Calculations on the (0 1 0) face of lead tin selenide Pb5SnSe6 (space group C2/m, No. 12) (film 6.4 angstroms in thickness) with PET-OMAD-S (machine-learned potential) yield a surface energy of 0.59 J/m².
With rev-vdW-DF2, we obtain for a 2D slab of lead tin oxide PbSnO2 (space group P4mm, No. 99) (2 ML) a mean distance to the nearest neighbour of 2.278 Å, a height between the outermost atoms of 7.481 Å and a mean spacing of the layers of 5.091 Å.
With PBE+D3(BJ), we obtain for the (1 1 0) face of ordered K0.5Na0.5LiTe (space group Pmma, No. 51) (film 7.0 angstroms in thickness) a computed smallest direct gap of 1.780 eV.
Calculations on a neutral vacancy on the Mo sublattice (site 3 of 3) in molybdenum rhenium sulfide Mo3ReS8 (space group Pmm2, No. 25) (24-atom simulation cell) with DFT-LDA yield a density of states within about 0.4 eV of the Fermi level of 0.621 states/eV per atom.